DFT results

According to r2SCAN ΔSCF on r2SCAN+rVV10 geometries, an O atom (in H3OSi; bonded to H and Si; accepting an H bond from O, donating an H bond to O) of the adsorbed product of the step O-SiH3* + H2O → O-SiH2(OH)* + H2 (earlier: SiH3(NiPr2) binds at O-H and loses NiPr2 as HNiPr2) on amorphous InGaZnO$_{4}$ surface at a coverage of 6.9 OH per nm² (adsorbate coverage of 0.86 per nm²) (remark: not checked against measurements; one small patch, and a learned potential made the glass; the surface is metastable, as it has a lower form; the product may have lower forms) has an oxygen 1s core-electron binding energy shift (ΔCEBE) from O bonded to 2 H in gaseous H$_{2}$O of -3.36 eV, an O 1s CLS in the initial-state approximation, relative to O bonded to 2 H in an isolated H$_{2}$O molecule of -0.67 eV and a final-state term of ΔBE(O 1s) vs. gas-phase H$_{2}$O (reference O bonded to 2 H) of -2.69 eV.